Calculated properties

With DFT-r2SCAN, we obtain for the 193Ir Mössbauer spectrum of Y2NiIr in Amm2 an Ir isomer shift δ (vs. Ir metal) of 2.34 mm/s. With DFT-r2SCAN, we obtain for the 193Ir Mössbauer spectrum of BiInIr₂Nb₂ in No. 122 an Ir isomer shift δ (vs. Ir metal) of 0.99 mm/s.